{"compound": "surface reaction MoCl4_ads → MoCl3_ads + Cl_ads on Mo(321) with 7.2 × 10¹⁴ cm⁻² of preadsorbed Cl", "system": "surface cell area 1.11 nm²", "method": "r2SCAN+rVV10//rev-vdW-DF2", "remark": "the same calculation in rev-vdW-DF2 missed its lab check on clean surfaces' barriers; the layer rearranges into a higher form than its reference, and a lower one may exist; an adsorbed state may be short-lived; it may split as it lands; the saddle has no imaginary mode on a rigid slab; the saddle is mainly another motion than the bond's breaking", "intrinsic activation energy of the surface step, from the adsorbed reactant [eV]": 0.02}
{"compound": "amorphous InGaO_x (In/Ga = 1/5)", "system": "O atom (bonded to 1 In and 2 Ga; 3.59 Å from the defect) at interstitial H (charge -1; as a hydroxyl; nearest metals Ga at 2.3 Å, Ga at 2.8 Å, Ga at 2.8 Å, Ga at 2.8 Å and Ga at 3.2 Å)", "method": "LAK on r2SCAN geometries", "remark": "such values missed their lab check; a learned potential made the glass; the structure isn't a minimum in HSE06; metals trap two of the electrons, and in HSE06 such forms are almost never as stable as charge +1", "¹⁷O quadrupole coupling C_Q (eQV_zz/h) [MHz]": 5.06}
{"compound": "EI fragmentation Cr(C2H4)(CO)4 + e⁻ → [C2H4]⁺ + Cr(CO)4 + 2e⁻ (gas phase)", "method": "B2GP-PLYP-D3(BJ)//ωB97X-D3(BJ)", "remark": "not checked against measurements", "Eth (thermochemical, 0 K) [eV]": 11.86}
{"compound": "In-Ga-Zn oxide (amorphous, 2:1:1 metal atomic ratio)", "system": "O atom (bonded to 3 In and 1 Ga; 3.88 Å from the defect) at interstitial H (charge +1; as a hydroxyl; nearest metals In at 2.5 Å, In at 2.5 Å, Ga at 2.5 Å, Ga at 2.5 Å and In at 2.9 Å)", "method": "r²SCAN", "remark": "not checked against measurements; a learned potential made the glass; without the cell's charged background, about 0.2 eV higher per unit of positive charge; with the core hole its sign may differ", "O 1s BE shift (initial state only) vs. mean O BE of the defect-free film [eV]": 0.32, "O 1s BE shift (initial state only, same atom, defective minus pristine) [eV]": 0.19}
{"compound": "zircon (ZrSiO4)", "system": "C interstitial", "method": "G0W0@r2SCAN + r2SCAN relaxation energies", "remark": "a lower state may be missing; the host's gap may be too narrow; not converged with the cell's size; not checked against measurements", "(2+/0) transition level above the valence band [eV]": 3.42, "acceptor ionization energy (0/−) [eV]": 4.38, "(−/2−) double acceptor level above the valence band [eV]": 4.81}
{"compound": "single interstitial Au atom in a-La2O3", "system": "EF at midgap", "method": "HSE06 on r2SCAN geometries", "remark": "not checked against measurements; a learned potential made the glass", "most stable charge state [e]": 1}
{"compound": "otherwise H-covered Si(110)", "system": "band of the Si-Cl stretch of Cl bonded to Si (one mode per cell) at the reacting site after the step GeCl4(g) → GeCl3* + Cl* (at two bonded surface atoms (bare Si and bare Si)), 1.3 nm² cell", "method": "r2SCAN+rVV10", "remark": "the product may have lower forms", "d_avg of the bonds involved in the stretching mode [Å]": 2.079, "Cartesian force constant of the bonded pair projected onto the bond axis [eV/Å²]": 13.2}
{"compound": "the 180° domain wall on (010) in polar orthorhombic (Pca21) Hf0.875Ti0.125O2", "system": "with the tetragonal pattern reversed and the polar layers in register, which is locally Pbca, one random arrangement of 168 sites", "method": "HSE06 on r2SCAN+rVV10 geometries", "remark": "not checked against measurements", "areal energy density of the domain wall [mJ/m²]": -2}
{"compound": "tantalum carbide", "space_group": "No. 225", "system": "interstitial vanadium diffusion", "method": "PBEsol on r2SCAN geometries", "remark": "not checked against measurements", "migration barrier in all three dimensions [eV]": 0.87, "formation energy of the highest transition state for V migration, referenced to bulk V [eV]": 8.67}
{"compound": "vanadium nitride", "space_group": "No. 225", "system": "stretched along [111], otherwise unconstrained", "method": "r²SCAN", "remark": "in r2SCAN the structure is unstable, or nearly so, even before it's strained", "lateral strain in the [1-10] direction at 1% elongation [%]": -0.3, "lateral strain in the [1-10] direction at 2.5% elongation [%]": -0.8, "lateral strain in the [1-10] direction at 5% elongation [%]": -1.5, "lateral strain in the [1-10] direction at 7.5% elongation [%]": -2.3, "lateral strain in the [1-10] direction at 10% elongation [%]": -3.1, "lateral strain in the [1-10] direction at 12.5% elongation [%]": -3.9}
{"compound": "ferroelectric orthorhombic hafnia", "system": "Sr–Ta complex (Sr_Hf–Ta_Hf), charge 0, spin 1/2, about C1 symmetry, nucleus: O with 3 Hf at 2.03 to 2.14 Å, 4.55 Å from the atom with the most spin", "method": "DD-PBE0 on HSE06 geometries", "remark": "this charge is never the stable one; the electron may be partly the host's own", "Fermi contact hyperfine coupling a_iso of ¹⁷O [MHz]": -2.50, "anisotropic ¹⁷O hyperfine coupling constant b (A∥ = a + 2b) [MHz]": -2.95, "oxygen-17 quadrupole coupling constant (QCC) [MHz]": 1.60, "net spin within the atom's Voronoi cell [electrons]": 0.016}
{"compound": "atomic N on the (0001) facet of Ru precovered with 3.1 N,N′-dimethylacetamidinate ligands per square nanometre", "system": "1.59 nm² cell, Me-amd: N,N'-dimethylacetamidinate", "method": "rev-vdW-DF2", "total net Bader charge summed over the adsorbate atoms [e]": -0.91, "adsorption-induced work function change [eV]": 0.02, "harmonic ν_max of the adsorbate [cm-1]": 550}